{"compound": "InSnBi", "space_group": "I4mm", "method": "PET-OMat-S (machine-learned potential)", "E_f [eV atom⁻¹]": 0.04}
{"compound": "Pd3 Sb4 Sr2", "space_group": "P-4m2, tetragonal", "method": "r2SCAN meta-GGA", "E_f [eV atom⁻¹]": -0.80}
{"compound": "Ag1 Cu1 In2 Te4", "space_group": "I-4, tetragonal", "method": "DFT (PBEsol)", "E_f [eV atom⁻¹]": -0.22}
{"compound": "Cr1 Mn1 Re1 Ta4 W1", "space_group": "Pmm2, orthorhombic", "method": "PET-OMat-S (machine-learned potential)", "E_f [eV atom⁻¹]": -0.20}